| formula | theory | remark | enthalpy of dissociation at 298 K [kJ/mol] | reaction Gibbs energy, ΔrG, at T = 298 K and p = 1 bar [kJ/mol] | reaction Gibbs energy, ΔrG, at T = 500 K and p = 1 bar [kJ/mol] | reaction Gibbs energy, ΔrG, at T = 700 K and p = 1 bar [kJ/mol] |
|---|---|---|---|---|---|---|
| gas-phase reaction [Ti(SMe)4]2 → 2 Ti(SMe)4 | ωB97M-V//PBE0-D3(BJ) | not checked against measurements | 128.7 | 47 | -1 | -46 |